Computed values

non-crystalline In–Ga–Zn oxide with [In]:[Ga]:[Zn] = 1:1:2, Ga atom (neighbours O at 1.85, 1.85 and 1.85 Å; H at 1.62 Å; nearest metal In at 2.98 Å; 1.62 Å from the defect) at an O vacancy holding one H (charge +1; as H on metal; the missing O was bonded to 2 Ga and 1 Zn; nearest metals Ga at 1.7 Å, Zn at 2.1 Å, Ga at 2.4 Å, Zn at 3.5 Å and Zn at 3.6 Å) by HSE06 ΔSCF on r²SCAN geometries (remark: not checked against measurements; a learned potential made the glass; without the cell's charged background, about 0.2 eV higher per unit of positive charge) => Ga 2p core-level binding energy shift relative to the Ga average in the defect-free film 0.51 eV
Si(100)-(2×1):H with one H on each dimer atom, etch step Cl2(g) → Cl (held as an anion, near the surface but with no covalent bond to it) + Cl (on its neighbour Si), with the surface's Si-Si parted (the first reaction of Cl2 near the Si-Si back bond of (*Si)2(*SiH)SiCl), 1.18 nm^2 surface supercell by HSE06-D3(BJ)//r²SCAN+rVV10 (remark: r2SCAN+rVV10 missed its lab check on barriers; a lower path may exist; a structure isn't fully relaxed; another bond may react more easily) => Ea from the adsorbed state 0.81 eV, apparent activation barrier relative to the separated reactants 0.51 eV, barrier height for the reverse reaction 0.92 eV, overall activation barrier (maximum energy increase from any state to a subsequent one) 0.81 eV
MgZnO2:Nb (Pmc2₁, No. 26) with Nb substituting for 3.12% of the Zn (6.6×10²⁰ cm⁻³), atomically ordered alloy, neutral dopants on a regular lattice, r2SCAN cell of the dopant-free crystal, SOC off by DFT (r2SCAN) (remark: not checked against measurements) => penetration of the Fermi level into the rigid conduction band of the undoped host filled with as many electrons 0.752 eV, Fermi-level DOS of the undoped crystal in the rigid-band approximation (RBA) at the same electron density n 1.6e+21 per eV per cm³
antimony telluride, Te primary knock-on atom (PKA), tetradymite structure, 6 bonded Sb neighbours, 140-atom simulation cell, 0 K, lattice from r2SCAN+rVV10, PKA velocity along [0.09 0.91 -1 -0.23], misaligned 41° from the nearest bond direction, straight-line closest approach 0.9 Å to the Te atom 4.3 Å downstream by r²SCAN molecular dynamics => peak kinetic energy of any non-PKA atom (6.91 eV recoil) 1.0 eV, peak kinetic energy of any non-PKA atom (9.95 eV recoil) 1.6 eV, peak kinetic energy of any non-PKA atom (11.9 eV recoil) 1.9 eV, peak kinetic energy of any non-PKA atom (14.3 eV recoil) 2.2 eV, peak kinetic energy of any non-PKA atom (15.7 eV recoil) 2.8 eV, peak kinetic energy of any non-PKA atom (17.2 eV recoil) 3.6 eV
LiNbO3-type lithium tantalate, Pt-on-Ta substitution by hybrid DFT (HSE06) (remark: spin-orbit coupling matters here, and is left out; less sure for a partly filled d or f shell; the carriers may be the host's own; a charge may not be stable; the host's gap is unsure) => (3+/2+) level relative to the valence band maximum 0.57 eV, (3+/2+) level's depth below the conduction band minimum 4.86 eV
hexagonal lanthanum oxide in P-3m1, no. 164, Sr-on-La substitution, total magnetic moment 2 μB for q = +1 and 1 μB for q = 0 by hybrid DFT (HSE06) (remark: the same atoms are lower as another defect; such energies were too low in their lab check) => vertical transition energy for radiative electron capture, initial charge state +1 3.75 eV
monoclinic hafnium oxide, Lu-on-Hf substitution, charge +1, spin 1, about C1 symmetry, nucleus: Hf with 7 O at 2.04 to 2.23 Å, 2.14 Å from the atom with the most spin by PBEsol on HSE06 geometries (remark: a lower, rearranged state exists; the isotropic part lacks core polarization) => isotropic hyperfine coupling constant of ¹⁷⁷Hf -8.35 MHz, ¹⁷⁷Hf anisotropic hyperfine parameter b (A∥ = a + 2b) -0.34 MHz
bond-breaking step that turns adsorbed SiCl3 into adsorbed SiCl2 plus chlorine adatom on Si/Ti-terminated Ti5Si3(0001) by rev-vdW-DF2 (remark: the program warned about an electronic state; the barrier may be too low, as DFT didn't follow the whole path) => d(Si–Cl) at the transition state for the bond being cleaved 3.09 Å, TS imaginary mode frequency with a frozen slab (absolute value) 53 cm^-1, q_ads(TS), net Bader charge -1.38 e, E_ZPE(TS) − E_ZPE(IS) -0.02 eV
gas-phase reaction CH2CCHCHCHCCH → CH2CCCHCHCCH + H by a collision-limit estimate on ωB97M(2)//PBE0-D3(BJ) with Lindemann falloff (remark: not checked against measurements) => common logarithm of an upper bound to k in s⁻¹ at 300 °C, N2 bath gas at 100 Pa -15.9
a-Si:H with 10 at.% H (H12Si108 model), reaction Si-Si + HCl → Si-Cl + H-Si of one molecule with one Si-Si bond, at one 2.43 Å bond picked for a low product, with the attacked Si bonded to 4 Si, and the leaving Si to 4 Si at angles of 62°, 91° and 119° to the bond by r²SCAN+rVV10 (remark: a learned potential made the glass; the molecule falls apart with no barrier) => calculated Γ–Γ gap of the periodic cell in the product configuration 1.18 eV
reaction TaH3Cp2(g) + 4 SiHCl3(g) + 13/6 H2(g) → TaSi2(s) + 10/3 CH3CCH(g) + 2 SiCl2(g) + 8 HCl(g) by ωB97M(2) with measured sublimation enthalpies and rev-vdW-DF2's formation energy of the solid (remark: the same calculation in ωB97M-V missed its lab check) => 298 K reaction enthalpy 13.10 eV
aqueous oxidation of the Ge-Ge bond of GeH3-GeH3 (a cluster model of germanium) by ClO⁻, microsolvated by 3 additional waters, 1 mol/L etchant, concerted oxidation by LC-ωPBE-D3(BJ)/SMD//B3LYP-D4 (remark: this method missed its lab check) => reactant-complex free energy at 25 °C, referenced to the free reactants 32.3 kJ/mol, Gibbs energy of the transition state relative to the separated reactants (2 Ge-O bonds form, Ge-Ge breaks and O-Cl breaks, 25 °C) 161.0 kJ/mol, Gibbs free energy of the product complex relative to the separated reactants at 25 °C -307.8 kJ/mol